First-principles data

Calculations on Ca1 Cl6 Np1 (space group R-3, No. 148) with r2SCAN+rVV10 yield a hole mass (in the ab plane) of 21 m_e and a hole mass (along c) of 8.7 m_e.